Computed values

Task: estimate the r²SCAN+rVV10 result for a single Mo adatom on the Cu_0.75Au_0.25 top layer of Cu(111) (remark: the added element's arrangement is assumed).
Answer: nearest Cu neighbor distance at the minimum-energy binding site 2.59 Å, adatom height at the lowest-energy site, relative to the outermost atom of the clean surface 1.84 Å, net Bader charge at the lowest-energy adsorption site 0.51 e and absolute Hirshfeld spin moment of the adatom at its most stable site 4.21 Bohr magnetons